## Zr2AlC (space group R-3m)
r2SCAN results
resistivity from phonons at 300 K (in the basal plane): 17.87 μΩ cm
resistivity from phonons at 300 K (along c): 79.46 μΩ cm
electron-phonon coupling constant λ: 0.366
electrons' mean free path at 300 K: 8.445 nm

## strontium arsenide (space group P-3m1)
HSE06 results
remark: doubtful: it relaxed to a cell whose proportions differ from the given one's by over 8%
highest zone-centre vibration of the computed cell: 169.8 cm⁻¹